Calculated properties

monoclinic Li₂HgSnSeTe₃ [Cm] by GW (G₀W₀@r2SCAN) -> calculated bandgap energy 1.52 eV